Calculated properties

| Compound | Space group | Functional | Remark | Energy of mixing from SrPbSSe and SrPbSTe in the R3m structure [meV/atom] |
|---|---|---|---|---|
| Sr4Pb4S4TeSe3 | R3m | OFR2 | doubtful: it includes the strain energy of another functional's geometry | 9.361 |